Simulation summary

r2SCAN+rVV10 gives Sc2AlC MAX phase a mean density of states in a window of roughly ±0.2 eV centred on EF of 0.513 states/eV per atom.

HSE06 hybrid DFT gives LaNi2Al3 (P6/mmm) a formation energy per atom of -0.64 eV per atom.

GGA-PBEsol gives Nb10SnPb (C2/m) a lowest optical-branch frequency at the BZ center (negative for an imaginary mode) of 65.29 cm⁻¹.

GGA-PBEsol predicts that RuLiZn2 (P4/mmm) has a mean density of states in a window of roughly ±0.2 eV centred on EF of 0.422 states/eV per atom, an arithmetic mean of the Voigt and Reuss shear moduli of 57.08 GPa, a VRH Young's modulus of 149.3 GPa, a stiffness matrix element C11 of 241.1 GPa, a stiffness matrix element C12 of 16.73 GPa and a stiffness matrix element C13 of 120.9 GPa.

DFT-LDA predicts that VB (I41/amd) has a mean density of states in a window of roughly ±0.2 eV centred on EF of 0.343 states/eV per atom.

HSE06 hybrid DFT gives Mg2Ga3 (R-3m) a lowest optical-branch frequency at the BZ center (negative for an imaginary mode) of 50.97 cm⁻¹.

MACE-MPA-0 (machine-learned potential) gives Cu3CdZn2S6 (P3m1) a lowest optical-branch frequency at the BZ center (negative for an imaginary mode) of 30.13 cm⁻¹.

SevenNet-l3i5 (machine-learned potential) gives MgZnSe2 (R-3m) (-1.2% biaxial strain in the (10-10) plane) an energy relative to the unstrained structure of -0.142 meV/atom and a mean in-plane stress (negative in compression) of -0.568 GPa.

GGA-PBEsol gives V2MoPd (P4/nmm) a bulk elastic modulus of 218 GPa.

HSE06 hybrid DFT gives RbK3Na4S4 (I4mm) a calculated bandgap of 3.49 eV.

HSE06 hybrid DFT gives BaSrOsH6 (F-43m) a formation energy per atom of -0.65 eV per atom.

r2SCAN+rVV10 gives cotunnite-type SnCl2 (Pnma) a lowest optical-branch frequency at the BZ center (negative for an imaginary mode) of 14.26 cm⁻¹.

GGA-PBEsol predicts that NbPtCu2 (P4/mmm) has a mean density of states in a window of roughly ±0.2 eV centred on EF of 1.226 states/eV per atom, a Fermi velocity averaged over the Fermi surface of 2.866 10⁵ m/s, an arithmetic mean of the Voigt and Reuss shear moduli of 24.10 GPa, a VRH Young's modulus of 69.43 GPa, a stiffness matrix element C11 of 249.2 GPa and a stiffness matrix element C12 of 227.1 GPa.

r2SCAN meta-GGA gives CdSiN2 (I-42d) (at 4 GPa) a mean atomic volume of 11.6 Å3/atom.

MACE-MPA-0 (machine-learned potential) gives Sc4SnB2Se (P-6m2) a mean atomic volume of 19.1 Å3/atom.

GGA-PBEsol gives Nb5Ga (P2/m) (+1.5% uniaxial strain along [100]) (remark: doubtful: it relaxed to a cell whose proportions differ from the given one's by over 8%; without LO-TO splitting) a highest optical phonon frequency at Γ of 238 cm⁻¹.